Computed values

| Compound | Space group | Case | Functional | Remark | Result |
|---|---|---|---|---|---|
| HCO(ads) → CH(ads) + O(ads) on NiAl(110) with mixed Al/Ni termination | - | - | r²SCAN+rVV10//rev-vdW-DF2 | the same calculation in rev-vdW-DF2 missed its lab check | activation energy from the adsorbed reactant 0.58 eV |
| Si0.5Ge0.5(001) 2×1, H-covered, strained to Si, −2.0% | - | reaction SiH4(g) + H* → SiH3* + H2(g) (exchange with a surface group; the molecule's Si atom gives one of its own H atoms to the leaving group, and takes the surface's) at a surface Si atom, 2.36 nm² supercell | HSE06-D3(BJ)//r²SCAN+rVV10 | not checked against measurements; one random arrangement of the alloy | barrier height referenced to the adsorbed state 2.45 eV; ETS relative to separated reactants 2.14 eV; reverse barrier from the adsorbed products 2.48 eV; maximum uphill energy along the full pathway through desorption, from any state to any later one 2.45 eV |
| CH3CH2OH on clean Ti(0001) | - | undissociated, 0.84 molecules/nm² | r²SCAN+rVV10 | the slab's magnetism is unchecked; the slab's magnetism is probably much exaggerated; at best metastable, as a reacted form is lower in r2SCAN+rVV10 | Φ(with adsorbate) − Φ(without adsorbate) -0.87 eV; adsorbate magnetic moment, Hirshfeld spin analysis, magnitude 0.31 μB |
| SiO2/Si0.75Ge0.25(001) strained to Si | - | Si atom (bonded to 4 O at 1.59 to 1.73 Å; 2.4 Å from the defect's centre; 1.5 Å into the amorphous SiO2 from the interface) at interstitial H (charge +1; 1.4 Å into the amorphous SiO2 from the interface) in a stack | HSE | one small model of the interface; the alloy is an ordered stand-in | ground-state IAO charge of Si 1.83 e |
| layered hexagonal (held flat) Zn0.67Mg0.33O with Sn on 2.08% of the cation sites and compensating vacancies on 2.08% of the cation sites | - | stress-free, one quasi-random Zn30Mg16SnO48 cell | r²SCAN+rVV10 | not checked against measurements | lattice parameter a 3.439 Å; c-axis length 4.366 Å |
| LaRh2Ge2 | I4/mmm | r2SCAN structure | r²SCAN + Boltzmann transport with a constant mean free path | this method missed its lab check; a component's sign depends on the scattering that is assumed; the bands' parts of the mean Hall coefficient nearly cancel, so unequal scattering could change even its sign; so anisotropic that a polycrystal's value can lie far from the mean | ordinary Hall coefficient R0 at 295 K in a weak field parallel to a (negative for electron-like carriers) 3.25 ×10⁻¹⁰ m³/C; low-field ordinary RH (295 K, H ∥ c) -5.13 ×10⁻¹⁰ m³/C; ordinary RH at 295 K (low-field limit, directional average, negative if electron-like) 0.455 ×10⁻¹⁰ m³/C |
| low-density amorphous InGaZnO4 (5.24 g/cm³) | - | In atom (bonded to 5 O; 2.72 Å from the defect) at an O vacancy holding one H (charge -1; as H on metal; the missing O was bonded to 1 In, 1 Ga and 1 Zn; nearest metals In at 1.5 Å, Ga at 1.7 Å, Zn at 1.9 Å, Zn at 3.4 Å and Zn at 3.4 Å) | r²SCAN | not checked against measurements; a learned potential made the glass; metals trap two of the electrons, and in HSE06 such forms are almost never as stable as charge +1; without the cell's charged background, about 0.2 eV higher per unit of positive charge; with the core hole its sign may differ | In 1s binding energy shift without final-state effects, relative to the In average in the defect-free film 0.07 eV; In 1s binding energy shift without final-state effects, relative to the same atom in the absence of the defect 0.30 eV |
| slab model of the tetragonal Hf0.5Zr0.5O2 (001) surface (P42/nmc, free-standing, 6 cation layers) | - | Miller indices referred to a 3.6 × 3.6 × 5.2 Å cell, alternating Hf and Zr planes, 1 H2O adsorbed per 26 Å² cell on each surface | one-shot HSE06 on r²SCAN+rVV10 orbitals and geometries | the same calculation in r2SCAN+rVV10 missed its lab check; the film left that phase as it relaxed, and what it became depends on the search | total-energy change on adsorption per H2O added to the pristine slab (negative if stabilizing) -1.804 eV |